Calculated properties

| Crystal | System | Method | Remark | Result |
|---|---|---|---|---|
| decomposition of surface-bound CH₃CH₂OH to surface-bound CH₃CH₂O and hydrogen adatom on Cu(111) | - | optB88-vdW//rev-vdW-DF2 | not checked against measurements | reaction energy with each species adsorbed separately -0.07 eV |
| H-covered Ge(001)-2×1, strained by −3.0% in its plane | reaction H* + H* → H2(g) (recombinative desorption; both atoms leave one Ge atom) with both atoms from the first of two neighbouring top atoms that aren't dimerised (GeH-H and GeH-H), 2.41 nm² cell | ωB97M-V//r2SCAN+rVV10 | not checked against measurements | reaction energy to the separated products 1.05 eV; reaction energy to the adsorbed products, before desorption 1.19 eV |
| amorphous SiO2 with 4.1 Si-CH3 per nm² | reaction Ru(tmm)(CO)3 → RuC7H6O3(CH3)* (in which the surface's Si-C bond parts, with what it took from the surface in brackets; Ru(tmm)(CO)3 = tricarbonyl(trimethylenemethane)ruthenium), 1.45 nm² cell | rev-vdW-DF2//r2SCAN+rVV10 | not checked against measurements; may include the release of crowding strain; one patch of a glass that a learned potential made; the slab may have a lower form | reaction energy from the separated reactants to the adsorbed products 0.14 eV |
| reaction Mo((CH3)3CN)2(N(CH3)2)2* + H* → Mo((CH3)3CN)2(N(CH3)2)* + HN(CH3)2* on Mo(110) | - | r2SCAN+rVV10//rev-vdW-DF2 | this method puts whole depositions too far uphill | reaction energy with each species adsorbed separately -0.33 eV |
| splitting of chemisorbed SiH₂F₂ into adsorbed SiH₂F and a fluorine adatom on Si-terminated MoSi₂(112) with the tetragonal structure | - | r2SCAN+rVV10//rev-vdW-DF2 | not checked against measurements | reaction energy with each species adsorbed separately -1.01 eV |
| CH₃CHC(O)CHCCHC* + O* → CH₂CHC(O)CHCCHC* + OH* on Ru(0001) | - | optB88-vdW//rev-vdW-DF2 | not checked against measurements | reaction energy with each species adsorbed separately 0.32 eV |
| CH₂CHCH* → C₂H₂* + CH₂* on Si-terminated NiSi₂(111) | - | rev-vdW-DF2 | not checked against measurements | reaction energy with each species adsorbed separately 0.93 eV |
| Si₃₆F₈O₆₈ model of FSG (SiOF) containing 7 atom % F | reaction Si-O + HCl → Si-Cl + H-O of one molecule with one Si-O bond, averaged over 3 representative bonds | r2SCAN+rVV10 | this method missed its lab check on reaction energies; the glass is a bond-switching model; at some sites the attacked bond doesn't fully break | reaction energy relative to the gas-phase molecule and the pristine glass (negative = exothermic) 0.91 eV |
| the reaction SiN(C(CH3)(NCH3))(CH3)* → Me-amd* + Si* on Ni/Si-terminated NiSi(111) | Me-amd: N,N'-dimethylacetamidinate | rev-vdW-DF2 | not checked against measurements | reaction energy with each species adsorbed separately -0.30 eV |
| surface reaction Al(N(CH₃)₂)2F(ads) → Al(N(CH₃)₂)2(ads) + F(ads) on IrAl(110) with mixed Al/Ir termination | - | r2SCAN+rVV10//rev-vdW-DF2 | this method puts whole depositions too far uphill | reaction energy with each species adsorbed separately 0.93 eV |
| clean Co(0001) surface | reaction MoO2Cl2 → MoO2Cl* + Cl* at a full inhibitor layer of acetic acid (bound by AcOH → C2H3O2* + ½ H2; 6.8 per nm²), 1.47 nm² of surface per supercell | optB88-vdW//r2SCAN+rVV10 | not checked against measurements | reaction energy from the separated reactants to the adsorbed products -0.11 eV |
| reaction Ti(Cp)* → Ti* + (Cp)* on Al-terminated γ-TiAl(110) | - | RPBE//rev-vdW-DF2 | this method puts whole depositions too far uphill | reaction energy with each species adsorbed separately 2.16 eV |